DFT results

Within LDA on r²SCAN+rVV10 geometries, a free-standing (101) slab of polar orthorhombic (Pca21) Hf0.5Zr0.5O2 with 8 cation layers (polar axis c, Hf and Zr in alternate planes, with 1 × (3 O replaced by 2 N) on each face per 37 Å² cell, faces named by its polarization as cut) (remark: not checked against measurements) is found to have a bulk energy of the parent phase with respect to monoclinic P21/c bulk of 43.3 meV per cation. Within r²SCAN+rVV10, a free-standing (100) film of 6 cation layers cut from cubic (Fm-3m) HfO2 (with 1 H2O taken up on each face per 25 Å² cell) (remark: not checked against measurements) is found to have a bulk energy of the parent phase with respect to monoclinic P21/c bulk of 203.1 meV per cation.